First-principles data

Co2NbPt in P4/mmm; GGA-PBEsol; B0 266 GPa
MoZr7 in P4/mmm; PET-OMAD-S (machine-learned potential); B0 92 GPa
AsCF5N2OTe2 in P21/c; rVV10; B0 19 GPa
STeW in P63mc; r²SCAN+D3(BJ); B0 55 GPa